Computed values

Calculations on an O atom (bonded to 1 In and 2 Ga at 1.84 to 2.12 Å) in amorphous indium gallium zinc oxide with an atomic ratio of In:Ga:Zn = 2:3:1 (pristine structure from quench run 7) with HSE06 on r2SCAN geometries (remark: such values missed their lab check; a learned potential made the glass) yield a quadrupole coupling C_Q of ¹⁷O of 5.81 MHz.